Task: estimate the r2SCAN meta-GGA result for rhombohedral Bi2Sc2ThLaSb2 in No. 166.
Answer: density 7.66 g/cc, energy relative to the most stable decomposition products 42 meV atom⁻¹, E_coh 4.50 eV atom⁻¹ and DOS at the Fermi level 0.32 per eV per atom

Q: What does r2SCAN meta-GGA give for tetragonal CoYN in No. 131?
A: The density is 6.24 g/cc, the energy relative to the most stable decomposition products is 327 meV atom⁻¹, the E_coh is 5.52 eV atom⁻¹ and the DOS at the Fermi level is 0.52 per eV per atom.

Task: estimate the r2SCAN meta-GGA result for monoclinic NiMgLi3O2F3 in No. 10.
Answer: density 3.69 g/cc, energy relative to the most stable decomposition products 74 meV atom⁻¹ and E_coh 4.61 eV atom⁻¹

Q: What does r2SCAN meta-GGA give for rhombohedral BiPbRh3S2 in No. 166?
A: The density is 9.83 g/cc, the E_coh is 4.32 eV atom⁻¹ and the DOS at the Fermi level is 0.53 per eV per atom.